Calculated properties

compound; system; theory; remark; ∫(ρ↑ − ρ↓) dV over the atom's Voronoi cell [electrons]
4H-silicon carbide; defect pair of Ga replacing Si and S replacing C, 4H polytype, charge 0, spin 1/2, on the hexagonal site of C and the hexagonal site of Si, about C1 symmetry, nucleus: Si with 4 C at 1.87 to 1.89 Å, 3.1 Å from the atom with the most spin; PBEsol on HSE06 geometries; "may not be the lowest state of this charge; the cell is far too small for this state; sensitive to the k-mesh"; 0.016
monoclinic hafnia; defect pair of W replacing Hf and a H interstitial defect, charge -1, spin 1, about C1 symmetry, nucleus: W with 1 H at 1.64 Å and 7 O at 2.01 to 2.67 Å, part of the defect and with the most spin; PBEsol on HSE06 geometries; -; 1.323